Formula & Symmetry & Case & Functional & Remark & Result \\
\hline
glassy GeSe & - & reaction Ge-Ge + CH3OH → Ge-OCH3 + H-Ge of one molecule with one Ge-Ge bond, at one 2.72 Å bond picked as typical, with the attacked Ge bonded to 2 Se and 1 Ge, and the leaving Ge to 2 Se and 2 Ge at angles of 114°, 115° and 127° to the bond & PBE0-D3(BJ) on r²SCAN+rVV10 geometries & a learned potential made the glass & calculated supercell bandgap at the Γ point prior to insertion of the molecule 1.99 eV; calculated reactant-state energy gap of the cell at the Gamma point (molecule alongside) 2.07 eV; calculated Γ-point band gap of the cell at the transition state 2.08 eV; calculated E$_g$(Γ) of the product cell 2.16 eV \\
α-SiO$_2$(0001) (quartz) bearing 9.7 geminal Si-OH groups per nm² & - & ordered monolayer of the aminosilane C10H16F9NSi (O-H* + R-SiMe2(NMe2) → O-SiMe2R* + HNMe2, R = 1H,1H,2H,2H-perfluorohexyl), 2.44 molecules per nm², 2 per cell & rev-vdW-DF2 & this kind of calculation missed its lab check; such tilts were far too large & average angle between the molecular tails and the surface normal 29 degrees \\
a-HfO$_2$ with F coverage of 6.7 nm⁻² & - & surface F atom (bonded to Hf; 1.7 Å below the adsorbate-free surface's top heavy atom) beside intact adsorbed CO2, coverage 0.84 per nm² & PBEsol ΔSCF on r²SCAN+rVV10 geometries & its lab check passed, but had no case like this; one small patch, and a learned potential made the glass; the surface is metastable, as it has a lower form; a bond of the surface opens & F 1s binding energy (referenced to the vacuum level of the adsorbate-free surface, calibrated to one measured line) 690.46 eV \\
TaB$_2$ & P6/mmm & zinc interstitial defect ($\mathrm{Zn_{i}}$) & r2SCAN & not checked against measurements; the ideal crystal is unstable in this method; it pushes an atom of B off its site & dissolution energy of Zn, referenced to bulk Zn 7.41 eV \\
aqueous-phase scission of the silicon–oxygen bond in Si(OH)F$_2$-OSiH$_3$ (a molecular model for SiO$_2$) by HF & - & 2 further explicit waters, etchant at 1 mol/L, associative path & r²SCAN-D4/SMD//B3LYP-D4 & this method missed its lab check; in ωB97M-V/SMD it lies below a neighboring minimum, so is no barrier from that side & TS2 free energy referenced to the free reactants (H-transfer step, T = 25 °C) 15.9 kJ/mol \\
oxygen vacancy near the interface between HfO$_2$ and In-terminated InP(001) & - & 1.2 Å into the amorphous HfO2 from interface 1, the upper cation-terminated (001) face of InP against HfO2, at a site bonded to 2 Hf + 1 In & r2SCAN & one site in one model; shallow levels aren't counted; a nearby site is lower; a lower state of another sort isn't counted; a lower structure may be missing & stable charge state at the VBM of InP 2 e; stable defect charge state at E$_F$ = E$_C$ of InP 0.00 e \\
Ba-doped polar orthorhombic HfO$_2$ (Pca2₁) with Ba on 6.25% of cation sites and charge-compensating vacancies on 3.12% of O sites & - & (001) film at -2% biaxial strain, one quasi-random Hf30Ba2O62 cell, uniform polarization reversal with oxygen crossing the cation planes, through Pbcm & HSE06 on r²SCAN+rVV10 geometries & - & calculated VBM–CBM gap (at the transition state) 5.10 eV \\
HfZrO4 & Pc & Al on Zr's site next to F on O's site, polar orthorhombic phase, Hf and Zr in alternate (001) planes, charge +1, spin 1/2, on the O site with 2 Hf and 1 Zr at a mean 2.11 Å, about C1 symmetry, nucleus: Zr with 7 O at 2.08 to 2.26 Å, 3.6 Å from the atom with the most spin & PBEsol on HSE06 geometries & a lower, rearranged state exists; the isotropic part lacks core polarization & Zr-91 spin-dipolar hyperfine constant A$_{dip}$ (A∥ = A$_{iso}$ + 2A_dip) -0.33 MHz \\
periodically repeated stack of (001)-oriented TiO$_2$ and SnO$_2$ layers on a common anatase lattice & - & 2 and 1 cation planes in turn, stress-free, space group I41/amd, the ideal anatase cell's axes a ≤ b & r²SCAN+rVV10 & not checked against measurements & lattice constant a 3.824 Å; cell parameter along the b axis 3.824 Å; lattice parameter c 9.948 Å; volume per formula unit 36.37 Å3 \\
Ru(chd)(CO)3 adsorbed on Al-terminated RuAl(100) precovered with 1.2 chd per nm² & - & 1.61 nm² cell, chd: 1,3-cyclohexadiene & rev-vdW-DF2 & this method missed its lab check on clean surfaces & E$_{ad}$ (negative = bound) -1.38 eV; adsorption energy relative to that on the clean surface (positive = destabilized) -0.14 eV \\
InGaZnO$_4$ quenched into the amorphous state at 3 K ps⁻¹ & - & O atom (bonded to 2 In and 1 Ga; 3.26 Å from the defect) at interstitial H (charge -1; as H on metal; nearest metals In at 1.8 Å, Zn at 2.5 Å, Ga at 2.9 Å, In at 3.1 Å and Ga at 3.1 Å) & r2SCAN & not checked against measurements; a learned potential made the glass; usually not the lowest form at this charge; includes a lasting rearrangement of the glass; without the cell's charged background, about 0.2 eV higher per unit of positive charge; with the core hole its sign may differ & initial-state O 1s binding energy relative to the average for oxygen in the defect-free film 0.09 eV; O 1s binding energy shift in the initial-state approximation, relative to the same atom without the defect 0.16 eV \\
GaN & - & manganese–boron defect pair ($\mathrm{Mn_{Ga}}$–$\mathrm{B_{Ga}}$), charge +1, spin 3/2, about C1 symmetry, nucleus: Ga with 4 N at 1.93 to 2.01 Å, 3.24 Å from the atom with the most spin & PBEsol on HSE06 geometries & - & nuclear quadrupole coupling constant (NQCC) of gallium-69 15.9 MHz; net spin within the atom's Voronoi cell 0.013 electrons \\